First-principles data

| Formula | System | Functional | Remark | Result |
|---|---|---|---|---|
| H_i in a-In-Sn-Zn-O (In:Sn:Zn = 4:1:1) | mean across samples | DD-PBE0 | a learned potential made the glass; not checked against measurements | +1/-1 charge-state transition level measured downward from the CBM (each charge at its preferred site, non-hydride configurations excluded at -1) -1.06 eV |
| •O=Hf2 center near the interface of a-HfO2 with single-layer WS2 | 1.2 Å deep in a-HfO2, measured from interface 1 | HSE06+D3(BJ) | one site in one model; a metastable level; this method missed its lab check; includes rebonding | mass-weighted distortion ΔQ (+1/0) 8.9 amu^½ Å |
| GaMe3 adsorbed on hydroxylated α-Al2O3(0001), with 5.1 terminal OH and 5.1 bridging OH per nm² | molecular adsorption, coverage 0.73 nm⁻² | rev-vdW-DF2//r2SCAN+rVV10 | not checked against measurements | adsorption energy E_ads (negative = exothermic) -0.75 eV |
| Si3N4 (amorphous, surface NH2: 4.3 nm⁻², surface NH: 4.3 nm⁻²) | etch step (*N)3Si(OH) + H2O(g) → (*N)2Si(OH)2 + *NH (H2O breaking the Si-N back bond), attack on the 1.79 Å bond of the Si with pre-reaction bonds to O (1.65 Å) and N (1.73, 1.78, 1.79 Å), in a cell of 1.16 nm² | rev-vdW-DF2//r2SCAN+rVV10 | r2SCAN+rVV10 missed its lab check on barriers; its edge-sharing tetrahedra may be unusually reactive; one patch of a glass that a learned potential made; one site of one small amorphous model; the surface is metastable, as it has a lower form | reaction barrier measured from the adsorbed initial state 0.97 eV; energy of the transition state with respect to the infinitely separated reactants 0.17 eV; reverse barrier height 1.69 eV |